Simulation summary

r2SCAN and HSE06 predicts that IrBaTeO<sub>6</sub> [#149] (remark: signs depend on the cell's orientation) has a piezoelectric strain coefficient (d14) of -3.4 pC/N and a piezoelectric strain coefficient (d22) of -2.2 pC/N. r2SCAN predicts that Ga<sub>3</sub>AgAs<sub>2</sub>Se<sub>2</sub> [#115] has a largest longitudinal e of 0.00 C/m², a largest longitudinal d of 0.1 pC/N, a largest shear d of 0.8 pC/N, a size of hydrostatic d of 0.0 pC/N, a largest longitudinal g of 0.6 mV m/N and a largest thickness coupling k2 of 0.0 %. HSE06 with spin–orbit coupling predicts that n-type carriers in RbBrF<sub>6</sub> [#166] (remark: The electrons are so heavy that they may hop rather than move in bands, which the calculation assumes) has a Seebeck coefficient at 900 K (doping 1e+18 per cm³) of -829 μV/K, a Seebeck coefficient at 900 K (doping 1e+19 per cm³) of -630 μV/K, a Seebeck coefficient at 900 K (doping 1e+20 per cm³) of -432 μV/K and a Seebeck coefficient at 900 K (doping 1e+21 per cm³) of -230 μV/K. HSE06 with spin–orbit coupling gives n-type carriers in Ag<sub>2</sub>S [#63] a Seebeck coefficient at 900 K (doping 1e+18 per cm³) of -578 μV/K, a Seebeck coefficient at 900 K (doping 1e+19 per cm³) of -382 μV/K, a Seebeck coefficient at 900 K (doping 1e+20 per cm³) of -206 μV/K and a Seebeck coefficient at 900 K (doping 1e+21 per cm³) of -103 μV/K. HSE06 gives FeCuAg<sub>2</sub>O<sub>4</sub> [#10] an electronic permittivity of 8.41, a refractive index of 2.90, a birefringence of 0.371, a reflectance below the gap of 0.237 and an electronic polarisability of 16.4 Å³ per formula unit. HSE06 with spin–orbit coupling gives holes in BaZn2(BO3)2 [P212121] (remark: The holes are so heavy that they may hop rather than move in bands, which the calculation assumes) a Seebeck coefficient at 300 K (doping 1e+18 per cm³) of 815 μV/K, a Seebeck coefficient at 300 K (doping 1e+19 per cm³) of 616 μV/K, a Seebeck coefficient at 300 K (doping 1e+20 per cm³) of 418 μV/K and a Seebeck coefficient at 300 K (doping 1e+21 per cm³) of 222 μV/K. r2SCAN gives Mg5ZnO6 [C2/m] (at 300 K) a cubic forces at classical thermal displacements percent of harmonic of 13 and a four phonon percent of heat carrying phonons scattering of 7. r2SCAN gives MgNaF<sub>3</sub> [#62] (at T = 300 K) a frequency below which heat is carried in 100 nm grains (50%) of 103 cm-1 and a frequency below which heat is carried in 100 nm grains (90%) of 411 cm-1. HSE06 with spin–orbit coupling gives n-type carriers in defect chalcopyrite In<sub>2</sub>CdTe<sub>4</sub> [#82] a Seebeck coefficient at 600 K (doping 1e+18 per cm³) of -342 μV/K, a Seebeck coefficient at 600 K (doping 1e+19 per cm³) of -169 μV/K and a Seebeck coefficient at 600 K (doping 1e+20 per cm³) of -107 μV/K. r2SCAN and HSE06 predicts that ZnAgBaF<sub>6</sub> [#5] has an elastic constant (C11) of 78.6 GPa, an elastic constant (C12) of 47.4 GPa, an elastic constant (C13) of 45.8 GPa, an elastic constant (C22) of 88.7 GPa, an elastic constant (C23) of 45.8 GPa and an elastic constant (C33) of 63.2 GPa. r2SCAN+rVV10 predicts that stibnite Sb<sub>2</sub>S<sub>3</sub> [#62] (at T = 300 K) has a median speed (heat carriers along the best direction) of 1.8 km/s and a median lifetime (heat carriers along the best direction) of 4.5 ps. HSE06 with spin–orbit coupling predicts that n-type carriers in Al<sub>10</sub>MgO<sub>16</sub> [#160] has a Seebeck coefficient at 900 K (doping 1e+18 per cm³) of -518 μV/K, a Seebeck coefficient at 900 K (doping 1e+19 per cm³) of -322 μV/K and a Seebeck coefficient at 900 K (doping 1e+20 per cm³) of -143 μV/K.